Calculated properties

fluorinated (001) surface of monoclinic HfO2 with a bridging F coverage of 7.6 nm⁻², surface Hf atom (bonded to 4 O and 2 F, and to Cl of the adsorbate; 1.0 Å below the adsorbate-free surface's top heavy atom; Hf-O 2.02 to 2.24 Å, Hf-F 2.08 to 2.11 Å, Hf-adsorbate Cl 2.75 Å) beside intact adsorbed AlCl3, at a coverage of 0.95/nm² by r²SCAN ΔSCF on r²SCAN+rVV10 geometries (remark: its lab check passed, but had no case like this; one of several forms of this termination; the surface is metastable, as it has a lower form; its calibration, in a metal, may not carry over; less sure for a transition metal in a compound) → Hf 4f7/2 core ionization energy (relative to the vacuum level of the surface with no adsorbate, calibrated using one experimental peak) 23.21 eV